Computed values

[HSE06] quartz (silica) in P3_221, trigonal, Hf–Sn defect pair (Hf_Si–Sn_Si), charge +1, spin 1/2, about C1 symmetry, nucleus: O with 1 Si at 1.62 Å and 1 Hf at 1.92 Å, 2.56 Å from the atom with the most spin: isotropic hyperfine parameter a for ¹⁷O = -14.9 MHz, anisotropic part b of the ¹⁷O hyperfine interaction (A∥ = a_iso + 2b) = -7.81 MHz, nuclear quadrupole coupling constant of ¹⁷O = -2.80 MHz, η = 0.15, spin-up minus spin-down electron count in the atom's Voronoi cell = 0.042 electrons, N_s↑ − N_s↓ in the atom's PAW sphere = 0.002 electrons
[B3LYP-D4/C-PCM] fifth transition state in the aqueous cleavage of the Si-O bond of Si(NH2)2(OH)-OSiH3 (a cluster model of silicon oxynitride) by water (helped by NH3), 3 further explicit waters, etchant at 1 mol/L, associative path; at this point: Si-O forms: Si–O(leaving group) distance = 1.677 angstrom, magnitude of the unstable-mode frequency = 146 cm-1, Si-O distance (forming bond) = 2.744 angstrom, angle θ between the incipient bond and the bond to the leaving group (LG) = 77 deg
[DD-PBE0 on HSE06 geometries] monoclinic HfO2 in P21/c, C on O's site next to Ta on Hf's site, charge -2, spin 1/2, on the O site with 4 Hf at a mean 2.20 Å, about C1 symmetry, nucleus: Hf with 7 O at 2.05 to 2.26 Å, 3.43 Å from the atom with the most spin: spin-up minus spin-down electron count in the atom's Voronoi cell = 0.010 electrons
[PBEsol] clean Si0.25Ge0.75(001)-2×1, band of the Si-P stretch of PH2 bonded to Si (mixed with the motion of the slab's own bonds; one mode per cell) at the reacting site after the step PH3(g) → PH2* + H* (at the two atoms of one dimer (bare Si and bare Si)), 2.5 nm² cell (remark: the product may have lower forms): harmonic frequency = 450 cm-1